Computed values

tetragonal TbZn12 [I4/mmm, no. 139] by r2SCAN → resistivity times mean free path along worst axis 20.2 ×10⁻¹⁶ Ω m²